optB86b-vdW predicts that a parallel bilayer of CdI2-type ZnBr2 on SnS2 midway between AbC AbC and AbC BcA stacking (stacking order: bottom → top, anions: uppercase, in-plane lattices: strained to match) (remark: not checked against measurements; sensitive to the choice of valence shells) has an energy relative to AbC AbC stacking of 16.18 meV per unit cell and an interlayer spacing between the facing atomic planes of 3.256 Å.